First-principles data

formula & symmetry & functional & result \\
\hline
ZrOsSi & P-62m & BEEF-vdW & formation energy from the elements -0.84 eV atom⁻¹ \\
Ba2Mg2Sb2O & P63/mmc & TASK & theoretical E$_g$ 1.90 eV \\